Computed values

PBEsol ΔSCF on r2SCAN+rVV10 geometries gives an O atom (in C3NiO3; bonded to C; O-C 1.17 Å; one of 2 alike) of the adsorbed product of the step Ni(CO)4 → Ni(CO)3* + CO* on bare Ru(0001) (coverage 0.99 per nm²) (remark: not checked against measurements; the product may have lower forms) a core-level O 1s binding-energy shift (relative to O bonded to C in gaseous Ni(CO)4, after adding the adsorbate-free surface's work function) of -3.81 eV.

r2SCAN with HSE06 band edges + a hydrogenic model with r2SCAN's band mass gives a C dopant on a P site (C_P) in zinc-blende BP (under the most favourable growth conditions for the dopant, Δμ_C = 0 eV and Δμ_P = -0.7 eV relative to the elemental phases) (remark: not checked against measurements) a formation energy with Fermi level at valence band top (charge 0) of 2.36 eV.

HSE06 (partly with r2SCAN force constants) + T-matrix and Boltzmann transport predicts that a Ge dopant on an As site (Ge_As) in zinc-blende AlAs (space group #216) (defects of charge -1 at 1 × 10²⁰ cm⁻³, no scattering by free electrons or holes) (remark: the same calculation in r2SCAN missed its lab check on dopants that give free carriers; the change in the bonds probably reaches beyond the atoms calculated) has a mean phonon-defect scattering rate from the mass change alone (0.5 THz) of 1.5e-05 ns⁻¹, a mean phonon-defect scattering rate from the mass change alone (1 THz) of 0.00027 ns⁻¹, a mean phonon-defect scattering rate from the mass change alone (1.5 THz) of 0.0017 ns⁻¹, a mean phonon-defect scattering rate from the mass change alone (2 THz) of 0.0077 ns⁻¹, a mean phonon-defect scattering rate from the mass change alone (3 THz) of 0.084 ns⁻¹ and a mean phonon-defect scattering rate from the mass change alone (4 THz) of 0.093 ns⁻¹.

HSE06 gives a Pb dopant on a Si site (Pb_Si) in quartz (SiO2) (space group #154) (remark: a charge may not be stable) an emission width at 300 K (hole capture at charge -1) of 0.82 eV.

GGA-PBEsol gives wurtzite-type Al0.75Sc0.25N containing Si at 6.25% of cation sites and charge-balancing cation vacancies at 2.08% of cation sites ((0001) growth plane, -3% biaxial strain, one quasi-random Al32Sc12Si3N48 simulation cell, free of domain walls) (remark: not checked against measurements) a piezoelectric constant e33 of 1.48 C/m², a piezoelectric constant e31 of -0.73 C/m², a piezoelectric constant e15 of -0.55 C/m² and a piezoelectric constant e31,f of a clamped film of -1.35 C/m².

harmonic transition-state theory on optB88-vdW//rev-vdW-DF2 predicts that CHCHCHC* → CCHCHC* + H* on Al/Ni-terminated NiAl(110) (remark: the same calculation in rev-vdW-DF2 missed its lab check on barriers) has a log10 of the forward rate constant in s⁻¹ (200 °C) of 5.5, a log10 of the forward rate constant in s⁻¹ (300 °C) of 6.9, a log10 of the forward rate constant in s⁻¹ (400 °C) of 7.9 and a log10 of the backward rate constant in s⁻¹ (300 °C, per site at unit coverages) of 9.0.

PBE0-D3(BJ)//ωB97X-D3(BJ) gives the gas-phase dissociative ionization e⁻ + thiophene → C4H3S (SMILES [c]1ccsc1) + H⁺ + 2 e⁻ (remark: not checked against measurements) a thermochemical threshold energy at 0 K of 18.43 eV.

PBEsol (partly with r2SCAN force constants) + T-matrix and Boltzmann transport predicts that a P dopant on an O site (P_O) in alpha-Ga2O3 (space group #167) (defects of charge -1 at 1×10²⁰ cm⁻³, 300 K, single-mode relaxation time approximation, no scattering by free electrons or holes) (remark: the same calculation in r2SCAN missed its lab check on dopants that give free carriers; the defect's scattering is probably a little low) has a phonon frequency (below which 50% of the heat is carried) of 2.2 THz and a phonon mean free path (below which 50% of the heat is carried) of 59 nm.

LDA predicts that Hf0.5Zr0.5O2 in the tetragonal P42/nmc structure with Ga replacing 6.25% of the cations, charge-balanced by vacancies on 1.56% of the O sites (stress-free, Hf15Zr15Ga2O63 SQS supercell, one configuration) (remark: not checked against measurements) has a mean optical permittivity of 5.33.

PBEsol + Boltzmann transport with a constant relaxation time predicts that La2Al2I (space group P63/mmc) (r2SCAN structure) (remark: the same calculation in r2SCAN missed its lab check on Hall coefficients for a constant mean free path; without dispersion, so weakly bound layers or chains may lie too far apart; the mean Hall coefficient's sign depends on the scattering that is assumed; so anisotropic that a polycrystal's value can lie far from the mean) has an ordinary weak-field Hall coefficient at 295 K (negative if electron-like) (field along a) of -0.046 ×10⁻¹⁰ m³/C, an ordinary weak-field Hall coefficient at 295 K (negative if electron-like) (field along c) of -2.69 ×10⁻¹⁰ m³/C and an ordinary weak-field Hall coefficient at 295 K (negative if electron-like) (averaged over directions) of -0.926 ×10⁻¹⁰ m³/C.

RPBE + a Boltzmann size-effect model gives Li2MgIn (space group #225) (orientation-averaged, single crystal, diffuse surface scattering (p = 0)) (remark: not checked against measurements; its bulk resistivity comes from a calculation that missed its lab check) a square-wire resistivity at 295 K (5 nm wide) of 33.2 μΩ cm, a square-wire resistivity at 295 K (10 nm wide) of 21.5 μΩ cm, a square-wire resistivity at 295 K (20 nm wide) of 15.6 μΩ cm and a square-wire resistivity at 295 K (50 nm wide) of 12.2 μΩ cm.

one-shot HSE06 on r2SCAN+rVV10 orbitals and geometries predicts that an unsupported 8-cation-layer ZrO2 (110) slab cleaved from the monoclinic P21/c phase (3 HCl(ads) per side per cell, cell area 39 Å²) (remark: this method missed its lab check; sensitive to the arrangement of H; the k-mesh can miss a band edge) has an ionisation energy (from the bulk band edge, mean of both faces) of 9.57 eV.

r2SCAN-D4/SMD//B3LYP-D4 gives the aqueous cleavage of the Si-Si bond of Si(SiH3)(OH)2-SiH3 (a cluster model of silicon) by HF2⁻ with NH4⁺ (3 further explicit waters, etchant at 1 mol/L, its parts already together, associative path) (remark: this method missed its lab check; the change with temperature is unreliable) a log10 of the Eyring rate per bond in s⁻¹ (80 °C, 1 mol/L of preassociated etchant) of 3.6.

PBEsol ΔSCF on r2SCAN+rVV10 geometries gives an F atom (bonded to B, and to Al of the surface) of intact adsorbed BF3 on bare RuAl(110) (coverage 1.00 per nm²) (remark: not checked against measurements) a core-level F 1s binding-energy shift (relative to F bonded to B in gaseous BF3, after adding the adsorbate-free surface's work function) of -4.11 eV.

GGA-PBEsol gives B-doped wurtzite AlN with B on 8.33% of cation sites, filling adjacent (0001) planes one after another (Al44B4N48 supercell, zero stress) a static permittivity perpendicular to c (at fixed strain) of 8.84 and a static permittivity along c (at fixed strain) of 10.02.

r²SCAN predicts that polar orthorhombic (Pca21) Hf0.25Zr0.75O2 with Ba on 6.25% of the cation sites and compensating vacancies on 3.12% of the O sites (zero external stress, one Zr23Hf7Ba2O62 SQS supercell, one domain, index 1 for the long axis and 3 for the polar axis, pointing along P relative to fluorite) (remark: not checked against measurements) has a piezoelectric constant d33 of -2.1 pm/V, a piezoelectric constant d31 of -3.4 pm/V, a piezoelectric constant d32 of -5.2 pm/V, a piezoelectric constant d15 of -6.5 pm/V, a piezoelectric constant d24 of 5.6 pm/V and a piezoelectric constant d33,f of a clamped film (along c) of -4.67 pm/V.

PBE0-D3(BJ)//ωB97X-D3(BJ) gives the dissociative (e,2e) reaction of gas-phase SiFCl2 leading to neutral SiFCl and the Cl⁺ ion (remark: not checked against measurements) a thermochemical threshold energy at 0 K of 15.88 eV.

transition-state theory on rev-vdW-DF2//r2SCAN+rVV10 gives the reaction EtSH → C2H5S* + H* (by C-H scission; EtSH = ethanethiol) on clean (110) surface of molybdenum (1.12 nm² supercell, gas pressure 10 Pa) (remark: this method missed its lab check on sticking probabilities; assumes that the H is carried off; with estimated vibrations) a log10 of the net rate per site in s⁻¹, ignoring competing reactions (150 °C) of 4.5, a log10 of the net rate per site in s⁻¹, ignoring competing reactions (250 °C) of 4.5, a log10 of the net rate per site in s⁻¹, ignoring competing reactions (350 °C) of 4.4 and a log10 of the net rate per site in s⁻¹, ignoring competing reactions (450 °C) of 4.4.

r²SCAN gives an In dopant on a Si site (In_Si) in NiSi (space group #62) a Bader charge of In of 0.59 e, a magnetic moment of In of 0.0 μB, a relaxation volume of 9.0 Å³, a shortest In-Ni distance of 2.47 Å and a shortest In-Si distance of 2.77 Å.

r²SCAN gives a Ga atom (bonded to 5 O; 3.07 Å from the defect) at interstitial H (charge +1; as a hydroxyl; nearest metals Zn at 2.4 Å, In at 2.7 Å, Zn at 2.9 Å, Ga at 3.0 Å and Zn at 3.0 Å) in amorphous InGaZnO4 quenched at 3 K/ps (remark: such values missed their lab check; a learned potential made the glass; includes a lasting rearrangement of the glass) a quadrupole coupling C_Q of ⁷¹Ga of -6.0 MHz and a field-gradient asymmetry η of 0.46.

optB88-vdW//rev-vdW-DF2 predicts that CH3CCH* → CH2CCH* + H* on Al/Ir-terminated IrAl(110) (remark: not checked against measurements) has a reaction energy (each species adsorbed separately) of 0.13 eV.

HSE06 ΔSCF gives an N atom (bonded to 2 Si at 1.63 to 1.64 Å with an angle of 153°; 0.0 Å from the defect's centre; 4.5 Å into the amorphous Si2N2O from the interface) at an N dangling bond (backed by two Si) (charge -1; 4.5 Å into the amorphous Si2N2O from the interface) in a stack of (001)Si/Si2N2O structure (remark: atoms' shifts narrowly missed their lab check; one small model of the interface) a core-level N 1s binding-energy shift (relative to the mean line inside the amorphous Si2N2O without the defect) of -2.71 eV.

rev-vdW-DF2//r2SCAN+rVV10 gives the reaction MoCl5 → MoCl4* + Cl* at a full inhibitor layer of 1-octanethiol (bound by OctSH + OH* → C8H17S* + H2O; 4.5 per nm²), less one molecule per cell, on a-Al2O3 with an OH site density of 7.2 sites/nm² (lateral cell area: 1.11 nm²) (remark: not checked against measurements; from a constrained structure, not a true saddle; one patch of a glass that a learned potential made; the slab has a lower form) a transition-state energy (relative to the separated reactants) of 0.26 eV, an activation barrier (from the adsorbed state) of 1.38 eV and a shift of the transition-state energy by the inhibitor (inhibited less uninhibited surface, each at its best site) of 1.67 eV.

RPBE//rev-vdW-DF2 gives the reaction cyclo[CH2CH2CHCHCH]* → CpH* + H* on Si-terminated MnP-type RhSi(011) (axes b < a < c) an activation barrier from the adsorbed reactant of 0.92 eV.

ωB97M-V//ωB97X-D3(BJ) predicts that the gas-phase dissociation RhCp(CO)(NMe3)⁻ → Rh(CO)(NMe3)⁻ + Cp (remark: not checked against measurements) has a dissociation energy at 0 K of 2.62 eV.

HSE06 predicts that interstitial B in monoclinic HfO2 (space group P21/c) (net spin 1 μB at charge +2 and 0 μB at charge +1, in a metastable form at charge +1) (remark: one charge is never the lowest (negative U); such values missed their lab check) has a relaxation energy (charge +2, from the geometry of charge +1) of 1.53 eV, a Huang Rhys factor (charge +2, from the geometry of charge +1) of 44, an effective phonon energy (charge +2, along the +2/+1 configuration coordinate) of 31 meV, a relaxation energy (charge +1, from the geometry of charge +2) of 1.42 eV, a Huang Rhys factor (charge +1, from the geometry of charge +2) of 37 and an effective phonon energy (charge +1, along the +2/+1 configuration coordinate) of 34 meV.

r²SCAN gives a Zn atom (bonded to 4 O at 1.92 to 2.06 Å) in amorphous mixed oxide of indium, gallium and zinc in the atomic proportions 2:2:1 (quenched sample no. 2, free of defects) (remark: such values missed their lab check; a learned potential made the glass; the sign means little, as η is near 1) a quadrupole coupling C_Q of ⁶⁷Zn of 26.3 MHz and a field-gradient asymmetry η of 0.96.

r2SCAN+rVV10 gives monoclinic (P21/c) ZrO2 with La on 6.25% of the cation sites and compensating vacancies on 1.56% of the O sites (clamped to the polar phase's (111) plane at +3% biaxial strain, in its own lowest orientation, one quasi-random Zr30La2O63 cell) (remark: not checked against measurements) a shortest edge of the pseudocubic cell of 5.040 Å, a middle edge of the pseudocubic cell of 5.197 Å and a longest edge of the pseudocubic cell of 5.383 Å.

r2SCAN-D4//ωB97X-D3(BJ) gives the gas-phase reaction HfCpCl3 + SiF(OH)(OSiH3)2 → Hf(OSiF(OSiH3)2)CpCl2 + HCl (second reactant: a molecular model of a silanol beside a fluoride; surface modeled: silica) (remark: not checked against measurements) a reaction enthalpy at 298 K of -5.5 kJ/mol.

HSE06-D3(BJ)//r2SCAN+rVV10 predicts that the reaction Hf* + CO(g) → Hf(CO)* at a top Hf atom (originally bonded to 6 F) on amorphous HfF4 (lateral cell area of 1.39 nm²) (remark: not checked against measurements; one site of one small amorphous model) has a reaction energy of the ligand's uptake of -0.47 eV.

r2SCAN (VASP) gives Ca_Ag at the ISF on the (111) plane in Ag (space group #225) (remark: this method missed its lab check) a change in the fault energy per 1% of sites (estimated for a dilute random solution) of -0.9 mJ/m².

LDA on r2SCAN+rVV10 geometries predicts that the 180° domain wall on (21-30) in wurtzite LiI (an IDB* with a kink every 2½ cells, whose step moves those kinks) (remark: not checked against measurements) has a wall energy of 33.6 mJ/m² and a barrier for the whole wall to move one step of 23.3 mJ/m².